(110) surface of copper, initially bare, with 11.2 chlorine atoms added per square nanometer, recoil ejection of Cl from the surface, kick along the outward normal to the Cl atom, which has 2 Cl-Cu bonds to the surface and is outermost, 0.72 nm² cell at 0 K, one trajectory after a recoil of 4.817 eV
functional: r2SCAN molecular dynamics
mag. moment on the Cl (atomic spheres, 103.72 fs): 0.43 μB

amorphous HfO2 with 6.7 OH per nm², then modified (added HCl: 0.8 per nm²), recoil ejection of Cl from the surface, kick along the outward normal to the Cl atom, which has 1 Cl-Hf bond to the surface and lies 1.27 Å below the highest atom, 1.19 nm² cell at 0 K, one trajectory after a recoil of 6.928 eV
functional: r2SCAN molecular dynamics
remark: a learned potential made the glass
mag. moment on the Cl (atomic spheres, 8.7 fs): 0.00 μB
mag. moment on the Cl (atomic spheres, 17.7 fs): 0.00 μB
mag. moment on the Cl (atomic spheres, 26.7 fs): 0.00 μB
mag. moment on the Cl (atomic spheres, 35.7 fs): 0.00 μB
mag. moment on the Cl (atomic spheres, 46.2 fs): 0.00 μB
mag. moment on the Cl (atomic spheres, 56.7 fs): 0.00 μB